{"compound": "Rh single atom + V_Se(top) + V_Se(bottom), nearest pair, in free-standing 1T-HfSe2 monolayer", "method": "HSE06+rVV10 on r2SCAN+rVV10 geometries", "remark": "not checked against measurements; the empty opening is metastable; assumes that the spin changes freely; leaving the opening costs more", "barrier to pass through the sheet from where it lands [eV]": 1.31}
{"compound": "lone potassium adatom on suspended monolayer graphene with a subnanometre pore of one missing C6 ring, its 6 rim atoms replaced by nitrogen", "method": "r2SCAN+rVV10", "remark": "not checked against measurements; the atom falls into the opening, which then holds it; leaving the opening costs more", "barrier to pass through the sheet from where it lands [eV]": 0.00}
{"compound": "Mn adatom on freestanding perfect graphene, biaxially stretched by 6%", "method": "r2SCAN+rVV10", "remark": "not checked against measurements; assumes that the spin changes freely", "barrier to pass through the sheet from where it lands [eV]": 3.03}
{"compound": "Bi adatom on free-standing 1H-WS2 monolayer with a W monovacancy", "method": "r2SCAN+rVV10", "remark": "not checked against measurements; a trap on the path costs more to leave; leaving the opening costs more", "barrier to pass through the sheet from where it lands [eV]": 1.56}